- ZrTiVN₃ [No. 44]: DFT-r2SCAN density of states within about 0.2 eV of the Fermi level 0.543 states/eV per atom, Drude plasma energy (mean over directions) 5.280 eV, resistivity times mean free path, ρλ (mean over directions) 8.145 10⁻¹⁶ Ω m²
- ordered VTa₀.₅Nb₀.₅C₂ [No. 47]: r2SCAN+SOC density of states within about 0.2 eV of the Fermi level 0.495 states/eV per atom